With RPBE on rescaled r2SCAN geometries, we obtain for an extra Br atom in amorphous Ta2N (in one cell, at the highest saddle of the easiest endless path, with nearby atoms Ta 2.47, Ta 2.51, Ta 2.52, Ta 2.56, Ta 2.58, Ta 2.76 Å away, without zero-point energy) (remark: not checked against measurements; a site's energy may be too low, if the glass itself settled; a most stable site has a host atom moved to another place, and a lower one may have been missed; for H in metallic glasses such barriers are mostly above the measured ones; a learned potential made the glass) an activation energy of diffusion of 4.13 eV.